First-principles data

* SnMoS4, freestanding sheet: PBEsol DOS near EF (about ±0.2 eV) 0.350 states/eV per atom
* Pd3Cd3P2 (Pm): PBEsol average distance from the P site to its first coordination shell 2.775 angstrom
* manganese disulfide (Pnnm), +1.5% [100] uniaxial strain, lateral dimensions fixed: r2SCAN net magnetization 0.00 μB per atom
* WMoCSi (Pmm2): PET-OMAD-S (machine-learned potential) formation energy from the elements -0.07 eV/atom
* A15 V3Ge, at the lattice parameters of V3Si: r2SCAN average nearest-neighbour interatomic distance 2.410 angstrom, average distance from the Ge site to its 12 nearest neighbors 2.617 angstrom
* Ga2AlP3 (Imm2): GFN1-xTB (tight binding) (remark: without LO-TO splitting) highest Γ-point phonon frequency 380 cm⁻¹
* L12 Ni3Fe (Pm-3m): r2SCAN (remark: doubtful) mean Fermi speed 3.956 10⁵ m/s
* rhombohedral perovskite potassium niobate, +1.6% (0001) biaxial strain, out-of-plane dimension fixed: LDA theoretical direct band gap 2.754 eV
* InGa2AlAs4 (R3m): PBEsol theoretical direct band gap 0.196 eV
* PdNiGe2 (Pmn2_1), uniaxially strained by +1.5% along [001]: PBEsol distance from Ni to its farthest first-shell neighbor 2.947 angstrom, mean transverse strain ε_trans -0.573 %
* PtCuAl (P3m1): PBEsol DOS near EF (about ±0.2 eV) 0.446 states/eV per atom, mean Fermi speed 6.971 10⁵ m/s, unscreened plasma energy averaged over polarisation directions 6.992 eV, free-carrier plasma energy in the ab plane 6.614 eV, Drude ħω_p (c-axis component) 7.693 eV, orientation-averaged ρλ product 8.139 10⁻¹⁶ Ω m²
* Mg2Zn5O7 (R3m), under an applied pressure of 4 GPa: PET-OMAD-S+D3(BJ) (machine-learned potential) volume 11.3 Å³/atom